Calculated properties

Within DFT-r2SCAN, KLiBe2As2 (P-3m1) is found to have an energy of formation of -0.55 eV/atom.
Within DFT-r2SCAN, Rb2SbClF6 (C2/m) is found to have an energy above hull of 52 meV/atom, a cohesive energy of 3.69 eV/atom, a density of 3.22 g/cm³ and a formation energy with spin-orbit coupling of -2.620 eV/atom.
Within DFT-r2SCAN, MgGa2Al6 (C2/m) is found to have a shear modulus of 28.4 GPa, a Young's modulus of 75.8 GPa, a Poisson ratio of 0.33, a density of 3.60 g/cm³, a hydrostatic bulk modulus of 76.2 GPa and a universal anisotropy index of 0.16.
Y6AgAl3 (P21/m, monoclinic) was studied in DFT-r2SCAN, where its field gradient Vzz (Ag) equals 1.73 ×10²¹ V/m² and its field gradient's asymmetry (Ag) equals 0.60.
Within r²SCAN+rVV10, In2GaTe4 (I-42m, tetragonal) is found to have a field gradient Vzz (In) of 3.26 ×10²¹ V/m², a field gradient's asymmetry (In) of 0.00, a quadrupole coupling size (In) of 60.8 MHz, a highest NQR line (In) of 10.1 MHz, a field gradient Vzz (Ga) of 5.15 ×10²¹ V/m² and a field gradient's asymmetry (Ga) of 0.00.
Within r²SCAN+rVV10 shifted to the HSE06 gap, SrBiBS4 (C2/m, monoclinic) is found to have a refractive index at long wavelengths of 2.60, an electronic permittivity of 6.77, a refractive index at 589 nm of 2.84, a birefringence at long wavelengths of 0.405, a birefringence at 589 nm of 0.608 and an onset of direct absorption at 1 per μm of 2.72 eV.
Mg3Si2 (C2/c) was studied in DFT-r2SCAN, where its unscreened plasma energy of free electrons equals 3.47 eV, its least unscreened plasma energy over polarisations equals 2.71 eV, its lowest plasmon equals 14.25 eV, its sunlight absorbed by an opaque piece equals 44 %, its daylight through a 10 nm film equals 9 % and its width of hyperbolic range equals 0.00 eV.
Within DFT-r2SCAN, TiCu2 (I4/mmm) is found to have an energy of formation of -0.12 eV/atom.
C12H10Cl2N4Zn (C2/c, monoclinic) was studied in r²SCAN+rVV10, where its electrons per atom (filled shells, Zn 3d) equals 10, its band centre from the valence band top (filled shells, Zn 3d) equals -4.98 eV, its electrons per atom (filled shells, C 2p) equals 2.8, its band centre from the valence band top (filled shells, C 2p) equals -4.97 eV, its electrons per atom (filled shells, N 2p) equals 3.5 and its band centre from the valence band top (filled shells, N 2p) equals -5.44 eV.
Ca4Ag3Au2 (P-3m1, trigonal) was studied in DFT-r2SCAN, where its calculated band gap equals 0.00 eV.
Within r²SCAN+rVV10, C5H11NO (P21/c, monoclinic) is found to have a mean Bader charge (C) of 0.32 e, a mean Bader charge (H) of 0.10 e, a mean Bader charge (O) of -1.28 e and a mean Bader charge (N) of -1.37 e.
Within r²SCAN+rVV10, yttrium tritelluride (Cmcm, orthorhombic) is found to have a colour CIELAB (L*) of 73, a colour CIELAB (a*) of 17, a colour CIELAB (b*) of 16 and a colour CIELAB (C*) of 24.
Within DFT-r2SCAN, SrAgIn4 (Cmcm) is found to have a mean Bader basin volume (Sr) of 20.5 Å³, a mean Bader basin volume (Ag) of 23.4 Å³ and a mean Bader basin volume (In) of 27.9 Å³.
Within DFT-r2SCAN, Zr4Nb3 (P21/m, monoclinic) is found to have a colour CIELAB (L*) of 78, a colour CIELAB (a*) of 4, a colour CIELAB (b*) of 2 and a colour CIELAB (C*) of 5.
Within r²SCAN+U, Mg7FeSi4O16 (P-1, triclinic) is found to have a gap slope with pressure of -2.7 meV/GPa, a calculated gap slope with log volume of 0.35 eV, a calculated least direct gap slope with log volume of 0.31 eV, a log moment slope with log volume of 0.00 and a hydrostatic bulk modulus of 130 GPa.
Within DFT-r2SCAN, Rb2LaNb2O7 (Cmcm) is found to have a unscreened plasma energy of free electrons of 2.38 eV, a least unscreened plasma energy over polarisations of 0.03 eV, a lowest plasmon of 1.49 eV, an interband onset of 0.69 eV, a width of clear window above plasmon of 3.03 eV and a sunlight absorbed by an opaque piece of 78 %.